DFT results

- CoFe2Se4 (space group C2/m): DFT (r2SCAN) volume per atom 20 A^3/atom